First-principles data

compound	space group	theory	remark	energy of mixing from Ni4AgCuSn2 and Ni4AgCuSb2 in the P4/mmm structure [meV/atom]
Ni4AgCuSnSb	I-4m2	PET-OMat-S (machine-learned potential)	doubtful: the cell and its end members may not have kept one structure	-8.101